First-principles data

r²SCAN gives the (110) face of ordered PbSe0.75Te0.25 in P4/mmm (slab thickness = 15.5 Å) an ionization potential of 4.6 eV.
GAM predicts that the (11-20) face of Ga2AlB2As5 in R3m (slab thickness = 7.5 Å) has a calculated smallest direct gap of 1.210 eV.
HLE17 predicts that the (001) surface of LaBi2Sb2 in Cmcm (4.7 Å film) has a density of states within about 0.2 eV of the Fermi level of 0.728 states/eV per atom.
GGA-PBEsol predicts that the (110) surface of PtNiZn3 in C2/c (8.2 Å film) has a calculated band gap of 0.0 eV.
GGA-PBEsol predicts that the (001) face of CoGeO3 in C2/c (slab thickness = 9.9 Å) has a surface energy of 1.1 J/m².
r²SCAN predicts that the (110) face of Ti2CrCo in P4/mmm (slab thickness = 8.4 Å) has a work function of 4.2 eV.
r²SCAN gives a neutral Y monovacancy (V_Y) (11-fold site) in Y6GaBi2 in P-62m (27-atom supercell, referenced to the pure elements) a formation energy of 1.7 eV.
HSE gives HfTi2TaN4 in P3m1 a density of states within about 0.4 eV of the Fermi level of 0.284 states/eV per atom.
PET-OMAD-S (machine-learned potential) predicts that In4Al2P2Sb3As in Pm has a formation energy of -0.2 eV per atom.
r²SCAN+D3(BJ) predicts that a two-dimensional (2D) nanosheet of NbSn2S4Se2 in C2/m (3-layer) has a cleavage energy of 0.3 J/m².
GGA-PBEsol predicts that the (110) face of SrMg4 in I4/m (slab thickness = 10.2 Å) has a mean distance to the nearest neighbour of 3.116 Å, a distance between the film's outermost nuclei of 8.647 Å and a shortest distance between two atoms of 2.911 Å.
PET-MAD-S 1.6 (machine-learned potential) predicts that the (001) face of UB2C in Pmma (slab thickness = 8.1 Å) has a surface energy of 3.0 J/m².
HSE predicts that the (010) face of Cs2In2As2O in C2/m (slab thickness = 10.8 Å) has a surface energy of 0.4 J/m².
HLE16 predicts that a Cu substitutional on Cd (Cu_Cd) (site 3 of 3) in Cd3Ga2HfO8 in P1 (1 out of 6) has a net spin moment of the cell of 1 μB and a largest spin moment on one atom of 0.469 μB.
r²SCAN gives substitutional Ge (Ge_Ir) in Ir (1 out of 27) a lattice constant a of 3.845 Å, a mean distance from the doped site to its 12 nearest neighbours of 2.711 Å and a change in volume per atom of 0.057 %.
r²SCAN+rVV10 gives a Mn substitutional on Pt (Mn_Pt) in PtNiCu2Al6 in Cm (1 out of 4) a density of states within about 0.4 eV of the Fermi level of 0.238 states/eV per atom.
rev-vdW-DF2 predicts that the (101) face of ordered Ta2Ge0.5Si0.5 in P4/mcc (slab thickness = 7.9 Å) has a density of states within about 0.2 eV of the Fermi level of 0.818 states/eV per atom.
r²SCAN predicts that the (11-20) face of InAu2SbBi2 in R3m (slab thickness = 4.7 Å) has a surface energy of 0.3 J/m².
mBEEF predicts that the (10-10) face of La6In2Al in P-62m (slab thickness = 21.9 Å) has a work function of 2.7 eV.
GGA-PBEsol gives CaLa2Cu2O6 in I4/mmm a volume of 12 Å³ per atom.
r²SCAN gives a Nb substitutional on Sn (Nb_Sn) in chalcopyrite ZnSnSb2 (1 out of 8) a net spin moment of the cell of 1 μB and a largest spin moment on one atom of 0.860 μB.
BEEF-vdW predicts that Zr3TiSe8 in R-3m (remark: doubtful: it includes the strain energy of another functional's geometry) has a formation energy of -1.3 eV per atom.
GGA-PBEsol predicts that PtAuAg10 in Cm has a density of 12.31 g/cm³, a mean distance to the nearest neighbour of 2.837 Å, a lattice constant a of 5.687 Å, a lattice constant b of 9.383 Å, a lattice constant c of 7.573 Å and a β of the conventional cell of 100.8 °.
GGA-PBEsol predicts that Cs2AgAs in Cmcm has a volume of 35 Å³ per atom.